DFT results

PaCBr (C2/m, monoclinic) / hybrid DFT (HSE06) / calculated band gap 0.58 eV
MnAuTe4 (C2/m) / r²SCAN+rVV10 / average QTAIM charge of Mn 0.88 e / average QTAIM charge of Au -0.27 e / average QTAIM charge of Te -0.15 e
Cs$_{2}$NbSeS$_{2}$ (C2/m, monoclinic) / r²SCAN+rVV10 / ΔE(VB1–VB2) 1.42 eV
CaTaWO$_{6}$ (P4$_{2}$nm, tetragonal) / r²SCAN+U / electric field gradient (EFG) V$_{zz}$ at calcium nuclei -4.22 ×10²¹ V/m² / Ca-site field-gradient asymmetry parameter 0.42 / magnitude of C$_{Q}$(Ca) 4.16 MHz / highest Ca NQR frequency 0.876 MHz / electric field gradient (EFG) V$_{zz}$ at tantalum nuclei -26.9 ×10²¹ V/m² / Ta-site field-gradient asymmetry parameter 0.70